First-principles data

Compound, Symmetry, Case, Theory, Remark, Result
B2Ir5Mg2Si, No. 127, DFT-r2SCAN optimised crystal structure, r2SCAN + spin-orbit coupling, -, "product ρλ of resistivity and mean free path (constant mean free path, along a) 42.4 ×10⁻¹⁶ Ω m²; product ρλ of resistivity and mean free path (constant mean free path, along c) 17.5 ×10⁻¹⁶ Ω m²; product ρλ of resistivity and mean free path (constant mean free path, from the conductivity's mean over directions) 28.7 ×10⁻¹⁶ Ω m²"
low-density non-crystalline InGaZnO4 (mass density 5.24 g/cm³), -, "O atom (bonded to 1 In and 2 Ga; 3.83 Å from the defect) at interstitial H (charge -1; as H on metal; nearest metals In at 1.8 Å, In at 2.9 Å, Zn at 3.3 Å, In at 3.4 Å and Zn at 3.5 Å)", r²SCAN, such values missed their lab check; a learned potential made the glass; usually not the lowest form at this charge, quadrupole coupling C_Q of ¹⁷O 4.70 MHz; field-gradient asymmetry η 0.49